Simulation summary

r2SCAN+rVV10 run on Ag2ZnSiO4 (Pc) finished: density = 6.06 g/cm³, energy above competing phases = 10 meV/atom, cohesive energy = 4.66 eV/atom
DFT (r2SCAN) run on Mo32C15F (P2), no spin finished: density = 9.03 g/cm³, cohesive energy = 6.26 eV/atom, states at Fermi level = 0.542 per eV per atom
r2SCAN+U run on ErMn2O5 (Pbam) finished: density = 6.90 g/cm³, energy above competing phases = -38 meV/atom; vs lab value: density = 6.81 g/cm³ (X-ray)
DFT (r2SCAN) run on NiSn (P6_3/mmc) finished: density = 8.67 g/cm³, energy above competing phases = -3 meV/atom, cohesive energy = 4.17 eV/atom, states at Fermi level = 0.48 per eV per atom
DFT (r2SCAN) run on Fe5Co (Cmmm) finished: density = 8.11 g/cm³, energy above competing phases = 5 meV/atom, cohesive energy = 4.76 eV/atom, states at Fermi level = 0.54 per eV per atom
DFT (r2SCAN) run on Ni2GaAs (P2_1/c) finished: density = 8.11 g/cm³, energy above competing phases = 26 meV/atom, cohesive energy = 4.09 eV/atom, states at Fermi level = 0.31 per eV per atom
DFT (PBEsol) run on LiPt3B (P-62m) finished: density = 14.74 g/cm³, energy above competing phases = -50 meV/atom, states at Fermi level = 0.34 per eV per atom
rev-vdW-DF2 run on SrAcRh (Pmmn) finished: density = 6.51 g/cm³, energy above competing phases = 17 meV/atom, states at Fermi level = 0.44 per eV per atom
DFT (r2SCAN) run on Ti24Al8C31F (P4/mmm), no spin finished: density = 4.53 g/cm³, cohesive energy = 6.56 eV/atom, states at Fermi level = 0.271 per eV per atom
DFT (r2SCAN) run on PbNb2O6 (C2/m) finished: density = 6.07 g/cm³, energy above competing phases = 21 meV/atom, cohesive energy = 6.22 eV/atom; vs lab value: PbNb2O6 (phase not stated): density = 6.6 g/cm³ (298 K)
DFT (r2SCAN) run on TbSnO3Cl (C2/m) finished: density = 6.14 g/cm³, energy above competing phases = 32 meV/atom
r2SCAN+rVV10 run on Hg4Te3S (I-42m) finished: density = 7.81 g/cm³, energy above competing phases = 24 meV/atom, cohesive energy = 1.83 eV/atom, states at Fermi level = 0.01 per eV per atom
DFT (r2SCAN) run on Zn2TeO5 (C2/c) finished: density = 6.30 g/cm³, energy above competing phases = 16 meV/atom, cohesive energy = 3.79 eV/atom
DFT (r2SCAN) run on Fe3Co4Al (P4/mmm) finished: density = 7.83 g/cm³, energy above competing phases = -2 meV/atom, cohesive energy = 4.86 eV/atom, states at Fermi level = 0.18 per eV per atom
r2SCAN+rVV10 run on Hg8Tl (I4/mmm) finished: density = 13.03 g/cm³, energy above competing phases = -3 meV/atom, cohesive energy = 0.95 eV/atom, states at Fermi level = 0.20 per eV per atom
r2SCAN+rVV10 run on Na2TeO3 (P2_1/c) finished: density = 4.40 g/cm³, energy above competing phases = -53 meV/atom, cohesive energy = 3.89 eV/atom
DFT (r2SCAN) run on ErRh4Ge6 (I-42m) finished: density = 8.81 g/cm³, energy above competing phases = 31 meV/atom, states at Fermi level = 0.30 per eV per atom
DFT (r2SCAN) run on Zr4AlN2 (P6_3/mmc) finished: density = 6.07 g/cm³, energy above competing phases = 103 meV/atom, cohesive energy = 6.37 eV/atom, states at Fermi level = 0.40 per eV per atom
DFT (r2SCAN) run on Sc2Rh5ZnB2 (P4/mbm) finished: density = 8.78 g/cm³, energy above competing phases = -95 meV/atom, cohesive energy = 5.80 eV/atom, states at Fermi level = 0.45 per eV per atom
DFT (r2SCAN) run on UAu4 (I4/m) finished: density = 16.86 g/cm³, energy above competing phases = -29 meV/atom, cohesive energy = 4.20 eV/atom, states at Fermi level = 0.39 per eV per atom
DFT (r2SCAN) run on Hf27C18N9H (P3m1), no spin finished: density = 12.93 g/cm³, cohesive energy = 7.80 eV/atom, states at Fermi level = 0.154 per eV per atom
DFT (r2SCAN) run on HfCuSi (Pnma) finished: density = 10.01 g/cm³, energy above competing phases = -39 meV/atom, cohesive energy = 5.64 eV/atom, states at Fermi level = 0.39 per eV per atom
DFT (r2SCAN) run on Cu2GaAlSe4 (I-4) finished: density = 5.17 g/cm³, energy above competing phases = 1 meV/atom, cohesive energy = 3.71 eV/atom
DFT (r2SCAN) run on Ba3O (R-3) finished: density = 4.37 g/cm³, energy above competing phases = 144 meV/atom, cohesive energy = 3.49 eV/atom, states at Fermi level = 0.93 per eV per atom